Relaxed structures from a DFT study of a Si vacancy near the interface of SiO2 on Si0.5Ge0.5(001) strained to Si

They can include metastable forms and reference structures, such as a clean host or a free molecule. Learned potentials proposed many of the starting structures, and made any amorphous part.

A periodic cell (Ge44H6O69Si88), relaxed in r2SCAN:
207
Lattice="10.8886 0 0 0 10.8886 0 0.5626 0.159 30.5215" pbc="T T T"
O 2.862 8.163 0.134
O 8.377 2.672 0.252
Si 4.4 4.152 0.628
Si 1.689 7.087 0.583
Si 3.936 9.324 0.62
Si 1.317 1.245 0.703
Si 7.282 1.544 0.762
Si 9.446 3.789 0.835
Si 7.499 7.357 0.766
Si 9.138 9.111 0.752
Si 2.799 5.398 1.864
Ge 5.616 8.238 1.945
Ge 5.721 2.803 2.046
Si 8.315 5.502 1.997
Ge 0.139 8.232 1.965
Si 2.814 10.884 1.996
Si 8.277 10.83 2.126
Ge 0.104 2.639 2.17
Ge 4.196 6.771 3.303
Ge 4.214 1.398 3.356
Si 1.537 4.081 3.39
Ge 9.718 6.792 3.436
Si 1.495 9.56 3.421
Si 7.02 4.165 3.466
Si 6.872 9.562 3.49
Ge 9.62 1.282 3.561
Si 2.87 8.182 4.748
Si 2.887 2.769 4.802
Ge 5.545 5.433 4.815
Si 8.304 8.197 4.797
Ge 5.521 0.027 4.879
Si 8.322 2.785 4.865
Ge 0.185 5.389 4.858
Ge 0.157 10.824 4.912
Ge 1.548 1.383 6.237
Ge 6.947 1.423 6.25
Si 4.196 4.094 6.243
Ge 1.575 6.808 6.226
Ge 6.959 6.812 6.201
Si 4.141 9.528 6.223
Si 9.63 9.504 6.246
Si 9.68 4.074 6.275
Si 8.317 5.45 7.624
Ge 11 8.149 7.639
Ge 5.593 8.227 7.622
Si 8.285 10.866 7.617
Ge 0.151 2.723 7.699
Ge 5.59 2.805 7.69
Si 2.893 5.435 7.672
Si 2.815 10.845 7.663
Ge 4.205 1.342 9.013
Si 7.099 9.424 9.008
Ge 9.608 1.31 9.088
Si 1.519 4.114 9.05
Si 7.016 4.143 9.077
Ge 4.249 6.835 9.084
Ge 9.43 6.994 9.073
Si 1.461 9.499 9.063
Ge 10.932 5.487 10.432
Ge 5.642 10.805 10.428
Si 2.885 2.751 10.48
Si 8.304 2.757 10.482
Ge 5.801 5.613 10.515
Si 2.848 8.208 10.459
Ge 10.828 10.644 10.514
Ge 1.482 1.271 11.821
Si 4.305 4.155 11.841
Ge 1.519 6.778 11.846
Si 4.19 9.562 11.85
Ge 6.916 1.382 11.873
Si 9.659 4.089 11.882
Ge 7.37 7.152 11.914
Si 9.245 9.122 11.867
Ge 11.067 2.712 13.239
Si 2.922 5.412 13.241
Ge 10.914 8.08 13.234
Ge 5.625 8.266 13.217
Si 8.165 10.748 13.197
Si 8.378 5.45 13.317
Si 2.858 10.879 13.303
Ge 5.563 2.802 13.359
Ge 9.611 1.206 14.465
Si 1.449 9.43 14.533
Si 1.6 4.059 14.63
Ge 4.296 6.836 14.609
Si 7.028 4.155 14.726
Si 6.868 9.562 14.749
Ge 4.161 1.401 14.806
Ge 9.673 6.745 14.838
Si 8.374 2.631 15.925
Si 2.803 8.148 15.941
Si 10.939 10.703 15.853
Ge 11.157 5.338 16.122
Ge 5.831 5.7 16.126
Si 8.261 8.229 16.103
Si 3.024 2.996 16.208
Ge 5.571 10.912 16.23
O 1.091 0.867 16.559
Si 10.074 3.56 17.233
Si 7.316 1.171 17.423
Si 4.247 4.591 17.359
Si 1.851 6.561 17.395
Si 3.934 9.588 17.37
Si 9.44 9.748 17.373
Si 0.813 1.974 17.71
O 2.299 2.644 17.696
Ge 6.941 7.182 17.791
O 3.099 5.635 17.925
O 8.414 10.93 17.907
H 2.993 10.495 18.084
H 9.614 3.948 18.579
O 5.033 3.953 18.636
O 6.859 2.022 18.738
O 1.127 7.213 18.701
O 10.013 8.97 18.704
Si 5.322 8.547 18.889
O 0.364 1.171 19.041
Si 6.347 3.408 19.395
O 7.561 4.491 19.439
Si 10.658 7.671 19.442
O 9.615 6.416 19.461
Si 8.03 6.042 19.663
O 5.922 9.848 19.721
O 4.751 7.523 20.047
Si 10.957 1.221 20.626
O 5.875 3.108 20.895
O 11.073 8.13 20.937
O 9.365 1.165 20.984
O 0.699 2.599 21.155
Si 5.655 10.404 21.225
O 4.67 0.791 21.301
O 7.775 6.348 21.253
O 0.736 10.77 21.263
O 3.284 2.976 21.515
Si 4.74 2.347 21.748
Si 4.574 7.668 21.655
O 7.067 10.88 21.824
O 1.608 4.969 21.898
Si 10.963 9.429 21.895
O 3.05 7.276 22.02
Si 8.62 0.246 22.106
Si 1.802 3.349 22.058
O 4.956 9.196 22.06
O 9.382 9.707 22.146
O 5.535 6.664 22.471
Si 7.037 6.117 22.684
Si 2.342 6.069 22.831
O 7.02 4.556 23.139
O 5.233 2.533 23.282
O 0.811 9.147 23.296
O 8.751 0.971 23.538
O 1.533 2.825 23.561
O 3.49 5.239 23.617
O 1.348 6.671 23.946
O 7.712 6.975 23.882
Si 6.234 3.509 24.107
H 1.988 3.231 24.306
Si 0.679 8.046 24.467
O 10.031 7.74 24.767
Si 8.116 1.211 24.996
O 7.236 2.57 24.957
O 5.371 4.379 25.167
Si 3.943 5.121 25.154
Si 8.592 7.219 25.216
O 7.212 10.806 25.417
O 2.777 4.202 25.817
O 4.056 6.581 25.826
O 1.375 8.593 25.801
O 9.351 1.436 26.015
O 8.728 5.81 26.023
O 7.971 8.367 26.185
O 5.452 8.84 26.201
Si 6.898 9.561 26.417
H 2.819 10.599 26.358
O 0.788 2.683 26.661
Si 4.564 7.672 26.912
Si 2.154 9.43 26.943
Si 10.183 2.233 27.141
Si 2.063 3.563 27.118
O 9.386 3.61 27.487
Si 8.993 5.188 27.495
O 3.275 8.41 27.562
O 3.15 2.619 27.847
O 5.311 4.172 27.92
O 6.934 10.182 27.92
O 5.443 6.852 28.01
O 1.653 4.778 28.091
O 1.1 9.942 28.065
O 10.212 6.038 28.178
O 5.417 1.469 28.25
O 7.632 5.356 28.347
O 10.371 1.187 28.372
Si 4.601 2.836 28.523
Si 6.045 5.464 28.596
Si 6.18 0.24 28.994
Si 0.603 5.54 29.049
Si 11.032 10.764 29.077
O 9.915 9.756 29.695
O 1.418 6.735 29.774
O 5.109 10.223 29.811
H 7.762 7.284 29.857
O 7.266 0.915 29.976
O 4.451 3.138 30.109
O 10.92 4.479 30.115
H 2.447 2.307 30.225
O 5.763 5.402 30.2
O 0.967 0.331 30.386

A periodic cell (Ge44H6O69Si88, charge +1, net moment 1 μB), relaxed in r2SCAN:
207
Lattice="10.8886 0 0 0 10.8886 0 0.5626 0.159 30.5215" pbc="T T T"
O 2.862 8.16 0.147
O 8.378 2.671 0.262
Si 4.402 4.15 0.627
Si 1.689 7.083 0.585
Si 3.935 9.323 0.623
Si 1.316 1.24 0.706
Si 7.283 1.543 0.763
Si 9.451 3.785 0.837
Si 7.501 7.355 0.768
Si 9.139 9.112 0.754
Si 2.801 5.395 1.871
Ge 5.617 8.236 1.948
Si 8.319 5.5 2.001
Ge 0.14 8.23 1.97
Si 2.812 10.88 2.004
Ge 5.724 2.804 2.051
Si 8.277 10.829 2.132
Ge 0.105 2.632 2.179
Ge 4.198 6.77 3.309
Ge 4.216 1.397 3.356
Si 1.536 4.079 3.395
Ge 9.718 6.792 3.438
Si 1.493 9.556 3.43
Si 7.022 4.166 3.472
Si 6.874 9.557 3.492
Ge 9.62 1.279 3.57
Si 2.89 2.766 4.804
Ge 5.555 5.439 4.827
Si 2.874 8.18 4.757
Si 8.305 8.194 4.803
Si 8.324 2.785 4.872
Ge 0.18 5.389 4.862
Ge 0.15 10.812 4.926
Ge 5.524 10.91 4.88
Ge 1.547 1.379 6.231
Ge 6.942 1.422 6.248
Si 4.199 4.096 6.24
Ge 1.57 6.804 6.233
Ge 6.968 6.823 6.221
Si 4.147 9.528 6.228
Si 9.682 4.076 6.284
Si 9.613 9.496 6.266
Si 8.301 5.434 7.644
Ge 5.592 8.223 7.647
Si 8.29 10.882 7.636
Ge 0.159 2.721 7.695
Ge 5.589 2.802 7.687
Si 2.895 5.433 7.671
Ge 11.013 8.168 7.657
Si 2.821 10.846 7.66
Ge 4.181 1.365 9.004
Si 1.551 4.083 9.043
Si 6.975 9.563 9.019
Ge 9.618 1.325 9.092
Si 7.007 4.125 9.087
Ge 4.239 6.83 9.088
Ge 9.575 6.85 9.086
Si 1.478 9.509 9.071
Si 2.889 2.747 10.489
Si 8.307 2.753 10.489
Ge 11.009 5.41 10.469
Ge 5.773 5.582 10.508
Si 2.851 8.204 10.464
Ge 10.856 10.671 10.507
Ge 5.581 10.87 10.466
Ge 1.493 1.277 11.832
Si 9.261 9.138 11.788
Ge 6.913 1.403 11.89
Si 4.298 4.143 11.85
Si 9.669 4.064 11.897
Ge 1.539 6.775 11.86
Ge 7.348 7.113 11.86
Si 4.172 9.564 11.863
Ge 10.9 8.079 13.203
Ge 5.636 8.263 13.192
Si 8.166 10.731 13.162
Ge 11.072 2.697 13.259
Si 2.93 5.407 13.251
Si 8.384 5.447 13.299
Si 2.852 10.878 13.318
Ge 5.559 2.807 13.374
Ge 9.61 1.181 14.453
Si 1.436 9.425 14.523
Si 1.604 4.057 14.637
Ge 4.315 6.824 14.602
Si 7.026 4.162 14.722
Si 6.882 9.549 14.727
Ge 4.161 1.397 14.813
Ge 9.665 6.753 14.819
Si 8.376 2.623 15.901
Si 2.809 8.142 15.915
Si 10.936 10.694 15.858
Ge 11.149 5.341 16.108
Ge 5.842 5.704 16.133
Si 8.261 8.227 16.099
Si 3.026 2.992 16.217
Ge 5.578 10.897 16.21
O 1.083 0.875 16.542
Si 10.07 3.557 17.215
Si 7.313 1.171 17.409
Si 4.247 4.594 17.363
Si 1.847 6.565 17.38
Si 3.937 9.579 17.352
Si 9.438 9.748 17.378
Si 0.808 1.971 17.709
O 2.296 2.639 17.696
Ge 6.95 7.184 17.799
O 3.09 5.635 17.907
O 8.411 10.934 17.894
H 2.995 10.503 18.042
H 9.585 3.949 18.549
O 5.034 3.971 18.64
O 6.847 2.032 18.709
O 1.124 7.231 18.675
O 9.999 8.967 18.706
Si 5.319 8.547 18.89
O 11.236 1.165 19.03
Si 6.348 3.412 19.394
O 7.566 4.491 19.43
Si 10.66 7.672 19.441
O 9.624 6.411 19.454
Si 8.043 6.036 19.671
O 5.909 9.856 19.707
O 4.75 7.52 20.04
Si 10.959 1.221 20.624
O 5.885 3.1 20.89
O 11.085 8.13 20.929
O 9.369 1.169 20.987
O 0.712 2.601 21.133
Si 5.654 10.406 21.221
O 4.671 0.792 21.298
O 7.785 6.345 21.254
O 0.741 10.768 21.252
O 3.293 2.985 21.505
Si 4.743 2.347 21.748
Si 4.576 7.664 21.653
O 7.072 10.876 21.807
O 1.61 4.968 21.898
Si 10.969 9.429 21.892
Si 1.809 3.348 22.049
O 3.053 7.271 22.016
O 4.96 9.193 22.05
Si 8.622 0.243 22.104
O 9.386 9.704 22.131
O 5.543 6.663 22.463
Si 7.043 6.115 22.687
Si 2.345 6.067 22.833
O 7.024 4.554 23.136
O 5.236 2.535 23.28
O 0.811 9.147 23.293
O 8.749 0.957 23.54
O 1.539 2.812 23.546
O 3.492 5.238 23.62
O 1.351 6.674 23.946
O 7.718 6.973 23.883
Si 6.238 3.508 24.108
H 1.994 3.211 24.295
Si 0.682 8.047 24.468
O 10.035 7.74 24.773
Si 8.115 1.207 24.997
O 7.24 2.568 24.955
O 5.377 4.378 25.169
Si 3.947 5.117 25.156
Si 8.596 7.219 25.22
O 7.209 10.805 25.425
O 2.785 4.191 25.82
O 4.055 6.574 25.835
O 1.38 8.598 25.799
O 9.35 1.432 26.019
O 8.731 5.811 26.031
O 7.97 8.365 26.189
O 5.45 8.837 26.206
Si 6.897 9.558 26.42
H 2.822 10.603 26.369
O 0.788 2.679 26.662
Si 4.562 7.669 26.915
Si 2.156 9.43 26.945
Si 10.182 2.231 27.141
Si 2.063 3.559 27.117
O 9.387 3.608 27.495
Si 8.99 5.185 27.5
O 3.274 8.408 27.569
O 3.143 2.617 27.863
O 5.305 4.171 27.928
O 6.932 10.176 27.928
O 5.441 6.853 28.02
O 1.65 4.777 28.088
O 1.102 9.936 28.072
O 10.205 6.034 28.198
O 5.417 1.468 28.259
O 10.373 1.187 28.378
O 7.629 5.351 28.355
Si 4.597 2.834 28.526
Si 6.043 5.464 28.598
Si 6.18 0.238 28.995
Si 0.604 5.534 29.051
Si 11.034 10.764 29.076
O 9.916 9.758 29.704
O 1.419 6.728 29.784
O 5.109 10.225 29.822
H 7.763 7.278 29.86
O 7.264 0.91 29.987
O 4.453 3.132 30.119
O 10.935 4.473 30.13
H 2.452 2.31 30.24
O 5.763 5.403 30.207
O 0.968 0.328 30.393

A periodic cell (Ge44H6O69Si88, charge +2), relaxed in r2SCAN:
207
Lattice="10.8886 0 0 0 10.8886 0 0.5626 0.159 30.5215" pbc="T T T"
O 2.855 8.161 0.156
O 8.373 2.671 0.271
Si 4.4 4.151 0.624
Si 1.684 7.081 0.584
Si 3.929 9.324 0.623
Si 1.31 1.237 0.709
Si 7.28 1.541 0.764
Si 9.448 3.785 0.839
Si 7.494 7.353 0.771
Si 9.133 9.114 0.755
Si 2.797 5.395 1.876
Si 8.314 5.498 2.007
Ge 0.136 8.231 1.974
Ge 5.611 8.237 1.953
Si 2.807 10.878 2.011
Ge 5.72 2.804 2.055
Si 8.271 10.828 2.14
Ge 0.1 2.63 2.186
Ge 4.184 6.773 3.317
Ge 4.212 1.398 3.357
Si 1.529 4.081 3.399
Ge 9.712 6.795 3.438
Si 1.487 9.557 3.437
Si 7.014 4.166 3.478
Si 6.868 9.554 3.495
Ge 9.612 1.283 3.579
Si 2.886 2.767 4.806
Ge 5.55 5.443 4.832
Si 2.865 8.182 4.775
Si 8.3 8.193 4.806
Si 8.315 2.785 4.887
Ge 0.168 5.394 4.866
Ge 0.143 10.808 4.935
Ge 5.52 10.906 4.882
Ge 1.54 1.382 6.229
Si 4.191 4.101 6.239
Ge 1.546 6.806 6.25
Ge 6.961 6.831 6.227
Si 4.148 9.53 6.236
Ge 6.932 1.416 6.254
Si 9.676 4.085 6.294
Si 9.595 9.498 6.275
Ge 0.158 2.728 7.693
Ge 5.578 2.797 7.681
Si 2.885 5.436 7.671
Si 8.273 5.43 7.654
Ge 5.596 8.225 7.666
Ge 10.991 8.186 7.686
Si 2.818 10.848 7.655
Si 8.288 10.885 7.654
Ge 4.165 1.373 8.999
Si 1.556 4.077 9.04
Si 6.945 9.6 9.039
Ge 9.621 1.339 9.091
Si 6.994 4.107 9.088
Ge 4.229 6.829 9.085
Ge 9.601 6.786 9.107
Si 1.486 9.517 9.075
Si 2.888 2.75 10.489
Si 8.309 2.752 10.492
Ge 11.034 5.385 10.492
Ge 5.737 5.546 10.493
Si 2.853 8.205 10.465
Ge 10.893 10.715 10.5
Ge 5.56 10.897 10.473
Ge 1.517 1.29 11.843
Ge 7.327 7.043 11.798
Si 9.324 9.212 11.753
Ge 6.909 1.413 11.893
Si 9.678 4.045 11.907
Si 4.285 4.131 11.854
Ge 1.55 6.779 11.865
Si 4.174 9.563 11.864
Si 8.17 10.739 13.147
Ge 10.9 8.085 13.19
Ge 5.664 8.257 13.156
Ge 11.084 2.692 13.273
Si 2.934 5.407 13.252
Si 8.395 5.442 13.286
Si 2.861 10.877 13.322
Ge 5.557 2.811 13.377
Ge 9.62 1.175 14.452
Si 1.442 9.427 14.518
Si 1.613 4.063 14.645
Ge 4.339 6.813 14.588
Si 7.025 4.166 14.719
Si 6.901 9.536 14.707
Ge 4.169 1.396 14.817
Ge 9.66 6.761 14.805
Si 8.385 2.627 15.887
Si 2.828 8.139 15.89
Si 10.943 10.691 15.862
Ge 11.144 5.349 16.096
Ge 5.857 5.71 16.134
Si 8.265 8.225 16.098
Si 3.032 2.989 16.222
Ge 5.591 10.884 16.189
O 1.083 0.885 16.532
Si 10.075 3.561 17.209
Si 3.947 9.575 17.335
Si 7.315 1.174 17.395
Si 4.252 4.599 17.368
Si 1.848 6.573 17.367
Si 9.441 9.75 17.383
Si 0.811 1.972 17.712
O 2.301 2.638 17.696
Ge 6.961 7.185 17.811
O 3.084 5.635 17.891
O 8.413 10.941 17.879
H 3.002 10.512 18.001
H 9.571 3.957 18.533
O 5.044 3.997 18.646
O 1.126 7.254 18.649
O 6.839 2.046 18.678
O 9.991 8.969 18.708
Si 5.316 8.55 18.892
O 11.228 1.161 19.021
Si 6.355 3.416 19.396
O 7.576 4.49 19.43
O 9.638 6.41 19.447
Si 10.668 7.678 19.441
Si 8.061 6.03 19.685
O 5.897 9.865 19.695
O 4.741 7.52 20.029
Si 10.965 1.222 20.624
O 5.896 3.082 20.884
O 11.1 8.135 20.923
O 9.377 1.175 20.99
O 0.729 2.604 21.11
Si 5.657 10.405 21.22
O 0.751 10.769 21.245
O 4.67 0.787 21.305
O 7.805 6.342 21.262
O 3.305 2.993 21.493
Si 4.577 7.658 21.649
Si 4.747 2.344 21.75
O 7.082 10.873 21.786
O 1.615 4.968 21.895
Si 10.979 9.432 21.892
Si 1.819 3.349 22.04
O 3.055 7.269 22.014
O 4.972 9.184 22.042
Si 8.628 0.242 22.102
O 9.396 9.704 22.122
O 5.547 6.647 22.439
Si 7.046 6.11 22.691
Si 2.346 6.066 22.835
O 7.028 4.548 23.136
O 5.239 2.535 23.279
O 0.818 9.148 23.293
O 8.743 0.948 23.542
O 1.545 2.798 23.53
O 3.494 5.24 23.623
O 1.35 6.674 23.945
O 7.704 6.972 23.891
Si 6.241 3.506 24.11
H 1.994 3.193 24.285
Si 0.678 8.047 24.466
O 10.027 7.742 24.759
Si 8.114 1.203 25
O 7.241 2.565 24.958
O 5.379 4.377 25.171
Si 3.947 5.115 25.159
Si 8.594 7.219 25.221
O 7.207 10.804 25.433
O 2.786 4.188 25.823
O 4.054 6.57 25.841
O 1.368 8.594 25.805
O 9.35 1.43 26.02
O 8.735 5.811 26.032
O 7.972 8.363 26.196
O 5.449 8.835 26.212
Si 6.896 9.554 26.424
H 2.81 10.603 26.368
O 0.785 2.678 26.666
Si 4.557 7.669 26.919
Si 2.149 9.428 26.944
Si 10.179 2.231 27.141
Si 2.061 3.557 27.118
O 9.384 3.607 27.503
Si 8.987 5.184 27.5
O 3.269 8.409 27.571
O 3.139 2.615 27.871
O 5.3 4.172 27.936
O 6.93 10.171 27.935
O 5.432 6.856 28.032
O 1.649 4.772 28.095
O 1.099 9.932 28.08
O 10.199 6.031 28.208
O 5.418 1.47 28.268
O 10.369 1.189 28.384
O 7.625 5.355 28.357
Si 4.593 2.833 28.529
Si 6.039 5.467 28.599
Si 6.178 0.236 28.996
Si 0.601 5.531 29.051
Si 11.03 10.765 29.075
O 9.911 9.76 29.711
O 1.414 6.726 29.789
O 5.106 10.227 29.83
H 7.759 7.272 29.864
O 7.261 0.901 29.997
O 4.45 3.13 30.125
O 10.938 4.476 30.143
O 5.764 5.403 30.213
H 2.453 2.314 30.255
O 0.961 0.327 30.4

A periodic cell (Ge44H6O69Si88, charge -2), relaxed in r2SCAN:
207
Lattice="10.8886 0 0 0 10.8886 0 0.5626 0.159 30.5215" pbc="T T T"
O 2.85 8.152 0.141
O 8.363 2.659 0.261
Si 1.682 7.077 0.614
Si 3.925 9.31 0.649
Si 1.311 1.237 0.733
Si 4.392 4.14 0.658
Si 7.27 1.535 0.79
Si 7.49 7.346 0.776
Si 9.13 9.098 0.765
Si 9.43 3.774 0.861
Si 2.792 5.387 1.891
Si 8.302 5.493 2.015
Ge 0.125 8.221 1.986
Ge 5.607 8.218 1.966
Si 2.8 10.869 2.025
Ge 5.708 2.79 2.076
Si 8.268 10.812 2.139
Ge 0.088 2.624 2.197
Ge 4.189 6.759 3.34
Ge 4.206 1.377 3.39
Si 1.522 4.075 3.418
Si 7.007 4.163 3.494
Ge 9.702 6.782 3.462
Si 1.473 9.546 3.453
Si 6.869 9.542 3.51
Ge 9.602 1.258 3.587
Si 2.874 2.759 4.817
Si 2.846 8.167 4.777
Si 8.291 8.181 4.829
Si 8.304 2.767 4.877
Ge 0.174 5.391 4.889
Ge 5.546 5.433 4.867
Ge 5.524 10.888 4.902
Ge 0.131 10.801 4.957
Si 4.136 9.499 6.243
Ge 1.533 1.377 6.256
Ge 6.949 1.403 6.271
Si 4.174 4.081 6.267
Si 9.652 4.062 6.283
Ge 1.553 6.815 6.279
Ge 6.959 6.822 6.27
Si 9.601 9.478 6.307
Ge 0.148 2.741 7.702
Ge 5.571 2.778 7.688
Si 2.893 5.437 7.702
Si 8.285 5.384 7.659
Ge 10.979 8.142 7.715
Ge 5.55 8.218 7.677
Si 2.82 10.842 7.66
Si 8.275 10.871 7.663
Ge 4.148 1.37 9.038
Ge 9.632 1.332 9.099
Si 1.532 4.094 9.085
Si 6.922 4.126 9.107
Ge 9.528 6.792 9.123
Si 1.502 9.504 9.081
Si 6.963 9.545 9.067
Ge 4.3 6.74 9.157
Ge 5.545 10.892 10.438
Si 2.905 2.787 10.486
Si 8.276 2.761 10.468
Ge 10.987 5.402 10.47
Si 2.888 8.175 10.463
Ge 10.985 10.789 10.522
Ge 7.9 7.95 10.625
Ge 5.942 5.658 10.705
Ge 1.564 1.348 11.832
Si 4.323 4.155 11.792
Si 9.482 9.4 11.77
Ge 6.905 1.395 11.887
Si 9.541 4.156 11.891
Ge 1.534 6.776 11.859
Si 4.289 9.466 11.859
Ge 5.939 8.044 13.048
Si 2.962 5.41 13.223
Si 8.061 5.55 13.223
Ge 10.908 8.114 13.188
Si 8.224 10.789 13.175
Ge 11.039 2.764 13.252
Si 2.901 10.832 13.312
Ge 5.538 2.81 13.358
Ge 9.608 1.246 14.485
Ge 4.369 6.883 14.529
Si 1.45 9.413 14.532
Si 1.605 4.095 14.62
Si 7.015 4.132 14.743
Ge 9.558 6.749 14.696
Si 6.906 9.52 14.662
Ge 4.17 1.385 14.801
Si 10.94 10.709 15.846
Si 2.842 8.14 15.908
Si 8.377 2.642 15.962
Ge 11.109 5.394 16.042
Ge 5.8 5.696 16.113
Si 8.28 8.245 16.08
Si 3.021 2.99 16.197
Ge 5.613 10.884 16.173
O 1.079 0.868 16.582
Si 10.083 3.614 17.221
Si 4.222 4.599 17.348
Si 1.831 6.572 17.348
Si 3.971 9.581 17.338
Si 7.321 1.156 17.42
Si 9.441 9.751 17.368
Si 0.804 2.007 17.696
O 2.302 2.647 17.7
Ge 6.944 7.178 17.756
O 3.042 5.611 17.916
O 8.418 10.924 17.939
H 3.045 10.504 18.058
O 5.006 3.968 18.644
H 9.675 4.001 18.587
O 6.819 2.005 18.738
O 1.12 7.218 18.678
O 10.009 8.982 18.719
Si 5.341 8.54 18.868
O 11.233 1.224 19.047
Si 6.327 3.407 19.372
O 7.55 4.482 19.436
Si 10.654 7.669 19.42
O 9.608 6.418 19.473
Si 8.017 6.042 19.634
O 5.936 9.835 19.732
O 4.761 7.524 20.048
Si 10.935 1.234 20.621
O 5.863 3.114 20.888
O 11.079 8.119 20.928
O 9.345 1.172 20.996
O 0.672 2.595 21.203
O 7.763 6.336 21.242
Si 5.648 10.4 21.218
O 0.712 10.772 21.247
O 4.661 0.788 21.297
O 3.269 2.968 21.523
Si 4.579 7.67 21.646
Si 4.733 2.346 21.732
O 7.048 10.886 21.849
O 1.601 4.964 21.916
Si 10.948 9.423 21.867
O 3.055 7.271 22.022
Si 8.607 0.237 22.104
Si 1.794 3.344 22.075
O 4.944 9.199 22.066
O 9.364 9.694 22.123
O 5.535 6.675 22.487
Si 7.037 6.116 22.671
Si 2.342 6.072 22.833
O 7.011 4.557 23.143
O 5.222 2.531 23.273
O 0.787 9.155 23.281
O 8.756 0.936 23.55
O 1.545 2.832 23.588
O 3.482 5.24 23.63
O 1.346 6.684 23.945
O 7.727 6.965 23.876
Si 6.224 3.502 24.098
H 2.007 3.248 24.323
Si 0.676 8.061 24.457
O 10.033 7.749 24.787
O 7.231 2.559 24.941
Si 8.111 1.201 24.998
O 5.362 4.361 25.17
Si 3.939 5.115 25.164
Si 8.591 7.217 25.218
O 7.202 10.803 25.435
O 2.769 4.204 25.832
O 4.058 6.573 25.835
O 1.387 8.621 25.778
O 9.344 1.437 26.017
O 8.732 5.812 26.029
O 7.958 8.363 26.184
O 5.442 8.834 26.219
Si 6.889 9.557 26.436
H 2.835 10.602 26.386
O 0.782 2.679 26.67
Si 4.556 7.662 26.928
Si 2.15 9.433 26.95
Si 10.175 2.229 27.15
Si 2.056 3.559 27.134
O 9.377 3.607 27.484
Si 8.989 5.187 27.505
O 3.259 8.396 27.564
O 3.147 2.613 27.852
O 5.306 4.16 27.926
O 6.923 10.174 27.937
O 5.431 6.839 28.024
O 1.641 4.77 28.106
O 1.083 9.94 28.055
O 10.209 6.03 28.189
O 5.404 1.455 28.26
O 7.62 5.351 28.341
O 10.36 1.177 28.371
Si 4.595 2.826 28.54
Si 6.036 5.451 28.615
Si 6.167 0.23 29.021
Si 0.593 5.528 29.078
Si 11.025 10.758 29.089
O 9.912 9.749 29.699
O 1.41 6.721 29.794
O 5.095 10.209 29.825
H 7.756 7.282 29.862
O 7.253 0.915 29.988
O 4.446 3.133 30.118
O 10.897 4.459 30.122
O 5.758 5.384 30.211
H 2.447 2.303 30.259
O 0.977 0.334 30.375
